One NH3 molecule in porous OSG low-k dielectric (SiCOH) with Si:CH3 = 3:2 (represented by Si27C18O45H54) (at one supercell's bottleneck, with a closest H–H contact of 2.25 Å and its centre 1.75 Å from the nearest atom of the empty host) was studied in r²SCAN+rVV10 (remark: the glass is a bond-switching model; one of the path's saddles is unconfirmed, so the barrier may be too low), where its jump distance equals 4.4 angstrom, its largest net atomic displacement in the glass network on barrier crossing equals 2.1 angstrom, its energy barrier for that single jump from its higher-energy side at coarser settings equals 0.08 eV and its migration energy E_m for that individual jump from its deeper side, computed with coarser settings equals 0.16 eV.

One Xe atom in densified amorphous SiO2 (at one cell's bottleneck, in a ring of 8 Si and 8 O atoms, centred 1.76 Å from the nearest atom of the undisturbed glass, closest contact Xe to O 2.69 Å) was studied in r²SCAN+rVV10 (remark: the glass is a bond-switching model), where its jump distance equals 3.2 angstrom, its largest net atomic displacement in the glass network on barrier crossing equals 0.7 angstrom, its energy barrier for that single jump from its higher-energy side at coarser settings equals 0.39 eV and its migration energy E_m for that individual jump from its deeper side, computed with coarser settings equals 1.81 eV.